Simulation summary

DD-PBE0 on HSE06 geometries predicts that a nearest-neighbor Si_Al–V_N pair in wurtzite aluminum nitride (charge -3, spin 1/2, about Cs symmetry, nucleus: N with 3 Al at 1.80 to 1.82 Å, 2.66 Å from the atom with the most spin, mean of 2 alike) has a ¹⁴N isotropic hyperfine coupling constant of 26.9 MHz, a ¹⁴N anisotropic hyperfine constant b (A∥ = a + 2b) of 4.55 MHz and a Voronoi spin population of the atom of 0.094 electrons. DD-PBE0 on HSE06 geometries gives a nearest-neighbor Si_B–V_B pair in boron nitride (BN) (F-43m) (charge -1, spin 1/2, about Cs symmetry, nucleus: N with 4 B at 1.56 to 1.59 Å, 2.43 Å from the atom with the most spin) a ¹⁴N isotropic hyperfine coupling constant of 8.66 MHz, a ¹⁴N anisotropic hyperfine constant b (A∥ = a + 2b) of 2.71 MHz, a ¹⁴N NQCC of 0.14 MHz and a Voronoi spin population of the atom of 0.042 electrons. PBEsol on HSE06 geometries predicts that F on N's site next to Zn on Ga's site in wurtzite GaN (P63mc) (charge 0, spin 1/2, about C1 symmetry, nucleus: N with 4 Ga at 1.93 to 1.95 Å, 1.95 Å from the atom with the most spin) (remark: this charge is never the stable one) has a ¹⁴N isotropic hyperfine coupling constant of 32.2 MHz, a ¹⁴N anisotropic hyperfine constant b (A∥ = a + 2b) of 2.91 MHz, a ¹⁴N NQCC of 0.21 MHz and a Voronoi spin population of the atom of 0.070 electrons. PBEsol on HSE06 geometries predicts that Ag_Si in β-silicon nitride (charge -1, spin 1, about Cs symmetry, nucleus: N with 2 Si at 1.69 Å and 1 Ag at 2.03 Å, 2.03 Å from the atom with the most spin) has a ¹⁴N isotropic hyperfine coupling constant of 17.8 MHz, a ¹⁴N anisotropic hyperfine constant b (A∥ = a + 2b) of 5.90 MHz, a ¹⁴N NQCC of -2.04 MHz and a Voronoi spin population of the atom of 0.339 electrons.